Calculated properties

Formula  Symmetry  Case  Theory  Remark  Work function φ [eV]
(100) La2Cu2O5 surface  C2/m  6.1 Å film  DFT (r2SCAN)  doubtful  4.4
Cu8Al3  C2/m  (100) surface, 4.0 Å film  hybrid DFT (HSE06)  -  4.4
(10-10) Sr2Au3Al6 surface  P-62m  13.7 Å film  vdW-DF2  -  2.8
BaAu4As2  -  (100)-oriented slab, about 12 Å thick (on the ordered crystal's own axes), with Hg for the outermost Au  rev-vdW-DF2  -  4.5